Computed values

formula  theory  internal Hf-N bond length of the adsorbate [Å]
Hf(HF)NF2 adsorbed on Hf/N-terminated HfN(100)  rev-vdW-DF2  1.87